Measurements on CdO (Fm-3m) find a smallest direct gap of 2.22 eV (polycrystal, optical, degenerate n-type, annealed at 800 C, Burstein-shifted, photocurrent spectroscopy). When tetragonal cadmium oxide CdO (I4/m, No. 87) is calculated with DFT-HSE06, the calculated smallest direct gap is 1.616 eV.

We ran DFT-PBEsol on Sr2IrCd (Cm) (remark: without LO-TO splitting) and found that its highest zone-center phonon frequency is 183 cm-1.

We ran DFT-r2SCAN on B2 MnPd (Pm-3m) (+2.4% biaxial strain in the (001) plane, other dimensions held) (remark: not the ground state) and found that its lowest optical phonon at the zone centre (negative if imaginary) is 181.3 cm⁻¹.

When TaRhSn (F-43m) is calculated with GW (G0W0@r2SCAN), the calculated smallest direct gap is 2.057 eV.

When trigonal magnesium manganese mercury telluride Mg2MnHgTe4 (P3m1, No. 156) (at the lattice parameters of Mg2CdHgTe4) is calculated with DFT-PBEsol, the largest spin moment on one atom is 4.420 μB.

We ran DFT-PBEsol on tetragonal calcium hafnium phosphide CaHfP (P4/nmm, No. 129) (remark: without LO-TO splitting) and found that its highest zone-center phonon frequency is 266 cm-1.

When tetragonal rubidium potassium copper selenide RbK2CuSe2 (I4/mmm, No. 139) is calculated with PET-MAD-S 1.6 (machine-learned potential), the volume is 37 Å³/atom.

We ran DFT-r2SCAN on tetragonal titanium vanadium germanide TiVGe (P4/nmm, No. 129) ([001], [110] shear strain component = +3.6%) and found that its mean distance to the nearest neighbour is 2.556 Å, its shortest distance from V to its first shell of neighbours is 2.510 Å and its longest distance from V to its first shell of neighbours is 2.596 Å.